Simulation summary

compound, symmetry, case, theory, remark, calculated band-gap energy [eV], measured
Sc2AlN3, I4/mmm, -, GGA-PBE, -, 0.29, -
cubic YN, "Fm3̄m, cubic", at the lattice parameters of InN, HSE, "doubtful: the step to a band edge, which was taken from another method's bands, may not hold here", 0.89, unstrained YN (Fm-3m): band gap = 1.5 eV
FeAuB8, C2/m, -, r²SCAN, doubtful, 0.00, -
monoclinic ordered CuIn₀.₅Ga₀.₅O₂, "P2/m, monoclinic", -, GW (G0W0 from PBE), -, 1.71, -
orthorhombic Sn₃ZnO₄, "Pmm2, orthorhombic", -2.25% (001) biaxial strain, HSE06@PBE, -, 0.60, -
tetragonal ZrOS, "P4/nmm, tetragonal", uniaxial strain ∥ [110]: -2%, LDA, -, 0.52, -
C40 MoSi₂, -, -, HSEsol, -, 0.56, -
Ga3AlAs3Sb, Cm, -, HSE06@PBE, -, 1.07, -